Simulation summary

## NO-covered Al-terminated NiAl(100), 1.0 nm² of surface per periodic cell
optB88-vdW//rev-vdW-DF2 results
remark: not checked against measurements; the surface itself rearranges; at best metastable in rev-vdW-DF2
average adsorption energy per adsorbate at a coverage of 11.0 nm⁻² (negative if bound): -3.48 eV

## an adlayer of AlCl on Rh(100), 1.16 nm² cell
RPBE//rev-vdW-DF2 results
remark: not checked against measurements; the surface itself rearranges
average adsorption energy per adsorbate at a coverage of 12.9 nm⁻² (negative if bound): -2.25 eV